Relaxed structures from a DFT study of CCHCHCHC adsorbed on Al-terminated D023-ZrAl3(110)

They can include metastable forms and reference structures, such as a clean host or a free molecule. Learned potentials proposed many of the starting structures, and made any amorphous part.

A slab (Al66C5H3Zr18), relaxed in rev-vdW-DF2 with the first 48 atoms held:
92
Lattice="12.1265 0 0 -0.2084 12.1247 0 0 0 25" pbc="T T F"
Al 6.063 0 6
Al 0.993 1.01 6
Al 8.05 2.021 6
Al 2.979 3.031 6
Al 10.036 4.042 6
Al 4.966 5.052 6
Al -0.104 6.062 6
Al 6.952 7.073 6
Al 1.882 8.083 6
Al 8.938 9.094 6
Al 3.869 10.104 6
Al 10.925 11.114 6
Al 3.529 0.505 7.417
Zr 10.662 1.439 7.417
Zr 5.437 2.602 7.417
Al 0.444 3.537 7.417
Al 7.502 4.546 7.417
Zr 2.508 5.481 7.417
Zr 9.41 6.644 7.417
Al 4.416 7.579 7.417
Al 11.474 8.588 7.417
Zr 6.481 9.523 7.417
Zr 1.256 10.685 7.417
Al 8.389 11.62 7.417
Al 6.063 0 8.834
Al 0.993 1.01 8.834
Al 8.05 2.021 8.834
Al 2.979 3.031 8.834
Al 10.036 4.042 8.834
Al 4.966 5.052 8.834
Al -0.104 6.062 8.834
Al 6.952 7.073 8.834
Al 1.882 8.083 8.834
Al 8.938 9.094 8.834
Al 3.869 10.104 8.834
Al 10.925 11.114 8.834
Zr 3.451 0.581 10.25
Al 10.584 1.516 10.25
Al 5.515 2.525 10.25
Zr 0.522 3.46 10.25
Zr 7.423 4.623 10.25
Al 2.43 5.558 10.25
Al 9.488 6.567 10.25
Zr 4.495 7.502 10.25
Zr 11.396 8.665 10.25
Al 6.403 9.599 10.25
Al 1.334 10.608 10.25
Zr 8.467 11.543 10.25
Al 8.046 2.021 11.585
Al 1.882 8.086 11.585
Al 3.896 10.096 11.597
Al 5.863 12.097 11.597
Al 1.007 1.033 11.71
Al 2.958 3.017 11.71
Al 10.028 4.074 11.651
Al 4.971 5.05 11.733
Al 11.99 6.069 11.65
Al 6.943 7.046 11.707
Al 8.965 9.103 11.707
Al 10.927 11.11 11.733
Zr 10.656 1.494 13.036
Zr 5.423 2.531 13.022
Zr 2.454 5.486 13.036
Zr 1.327 10.7 13.022
Zr 6.574 9.432 13.197
Al 7.415 4.498 13.285
Zr 9.351 6.701 13.289
Al 4.4 7.517 13.31
Al 11.521 8.676 13.286
Al 8.451 11.639 13.311
Al 3.487 0.545 13.424
Al 0.486 3.496 13.35
Al 8.009 2.005 14.264
Al 1.898 8.124 14.264
Al 3.909 10.089 14.261
Al 5.871 12.085 14.261
Al 9.988 3.949 14.364
Al -0.013 6.113 14.363
Al 1.021 1.051 14.536
Al 2.94 3.003 14.537
Al 4.862 4.939 14.531
Al 6.666 6.781 14.474
Al 9.225 9.385 14.474
Al 11.037 11.221 14.53
C 8.147 7.885 15.046
C 10.323 5.746 15.173
C 10.085 5.988 16.541
C 8.296 7.751 16.467
C 9.177 6.89 17.132
H 7.667 8.373 17.122
H 10.668 5.411 17.277
H 9.157 6.918 18.224

A slab (Al66C5H3Zr18), relaxed in rev-vdW-DF2 with the first 48 atoms held:
92
Lattice="12.1265 0 0 -0.2084 12.1247 0 0 0 25" pbc="T T F"
Al 6.063 0 6
Al 0.993 1.01 6
Al 8.05 2.021 6
Al 2.979 3.031 6
Al 10.036 4.042 6
Al 4.966 5.052 6
Al -0.104 6.062 6
Al 6.952 7.073 6
Al 1.882 8.083 6
Al 8.938 9.094 6
Al 3.869 10.104 6
Al 10.925 11.114 6
Al 3.529 0.505 7.417
Zr 10.662 1.439 7.417
Zr 5.437 2.602 7.417
Al 0.444 3.537 7.417
Al 7.502 4.546 7.417
Zr 2.508 5.481 7.417
Zr 9.41 6.644 7.417
Al 4.416 7.579 7.417
Al 11.474 8.588 7.417
Zr 6.481 9.523 7.417
Zr 1.256 10.685 7.417
Al 8.389 11.62 7.417
Al 6.063 0 8.834
Al 0.993 1.01 8.834
Al 8.05 2.021 8.834
Al 2.979 3.031 8.834
Al 10.036 4.042 8.834
Al 4.966 5.052 8.834
Al -0.104 6.062 8.834
Al 6.952 7.073 8.834
Al 1.882 8.083 8.834
Al 8.938 9.094 8.834
Al 3.869 10.104 8.834
Al 10.925 11.114 8.834
Zr 3.451 0.581 10.25
Al 10.584 1.516 10.25
Al 5.515 2.525 10.25
Zr 0.522 3.46 10.25
Zr 7.423 4.623 10.25
Al 2.43 5.558 10.25
Al 9.488 6.567 10.25
Zr 4.495 7.502 10.25
Zr 11.396 8.665 10.25
Al 6.403 9.599 10.25
Al 1.334 10.608 10.25
Zr 8.467 11.543 10.25
Al 6.068 0.003 11.584
Al 8.055 2.012 11.571
Al 10.034 4.025 11.573
Al -0.097 6.065 11.571
Al 1.888 8.081 11.582
Al 3.861 10.102 11.582
Al 4.985 5.062 11.714
Al 6.945 7.056 11.717
Al 8.937 9.094 11.712
Al 0.991 1.031 11.771
Al 2.954 3.021 11.774
Al 10.902 11.093 11.772
Zr 5.461 2.599 13.043
Zr 2.527 5.524 13.04
Zr 9.439 6.619 13.032
Zr 6.445 9.528 13.038
Zr 1.289 10.649 13.012
Zr 10.643 1.394 13.154
Al 3.531 0.515 13.258
Al 8.39 11.539 13.299
Al 7.471 4.607 13.405
Al 4.483 7.533 13.382
Al 11.432 8.611 13.381
Al 0.615 3.42 13.619
Al 8.026 2.015 14.221
Al 10.088 4.034 14.234
Al -0.079 6.031 14.226
Al 1.884 8.083 14.236
Al 3.86 10.09 14.25
Al 5.861 12.121 14.259
Al 5.039 5.136 14.531
Al 6.959 7.074 14.523
Al 8.91 9.059 14.527
Al 10.778 10.962 14.644
Al 1.117 0.848 14.67
Al 3.294 3.092 14.729
C 11.39 0.63 15.31
C 1.598 2.589 15.474
C 10.943 1.48 16.328
C 0.759 3.084 16.504
H 9.974 1.257 16.807
C 11.625 2.602 16.875
H 1.091 3.975 17.06
H 11.115 3.131 17.686
